{"compound": "W5Cr", "space_group": "C2/m", "method": "r2SCAN meta-GGA", "ΔHf [eV atom⁻¹]": 0.1}
{"compound": "monoclinic Li3AlGa2O6", "space_group": "C2/m, no. 12", "system": "neutral antisite Al on the Ga sublattice, 36-atom cell", "method": "evGW0@r2SCAN", "calculated largest gap near EF [eV]": 7.650, "calculated gap between the highest occupied and lowest unoccupied levels [eV]": 7.650}